Calculated properties

formula; space group; system; method; ε(+/0) − Ev [eV]; Ec − ε(+/0) [eV]; ε(0/-) − Ev [eV]; Ec − ε(0/-) [eV]
cubic scandium oxide; Ia-3; Sc-site Zr, 8a site at (0, 0, 0); hybrid DFT (HSE06); 5.09; 0.62; 5.27; 0.44